formula	case	theory	remark	lowest principal value of the elastic dipole tensor for q = +1, E_F = E_VBM (positive = expansive) [eV]	elastic dipole tensor, middle principal component, q = +1, E_F at VBM, positive if the defect expands the lattice [eV]	largest elastic dipole eigenvalue at charge +1, Fermi energy at the valence-band maximum (positive if the lattice expands) [eV]
4H-silicon carbide	N–P defect pair (NC–PC), most stable configuration of each charge state	DD-r2SCAN	not checked against measurements	11.6	13.6	16.6